First-principles data

## Zr4MoIr3 in I4/mmm, #139, Co(Ir) (site 2 of 2), substitution level 1/12
r2SCAN+rVV10 results
electronic density of states near the Fermi level (within about 0.4 eV): 0.409 states/eV per atom
spin polarisation of the electronic states near the Fermi level: 10.56 %
total spin moment per cell: 1.893 μB
largest atomic spin magnetic moment: 1.750 μB

## (11-20) RbHoS2 surface in R-3m, #166, d_slab = 4.0 Å
DFT (PBEsol) results
remark: not the ground state
IP: 4.85 eV